According to DFT (r2SCAN), orthorhombic Rb₂NaAgTiTe₄ (C222) has a hole mass (harmonic mean over directions) of 0.704 m_e.
At the DFT (r2SCAN) level, Y2O2Te (P-3m1) shows a density of 5.892 g/cm³, a mean distance to the nearest neighbour of 2.436 Å, a lattice constant a of 3.905 Å, a lattice constant c of 7.201 Å and a mean distance from the O site to its 4 nearest neighbours of 2.304 Å.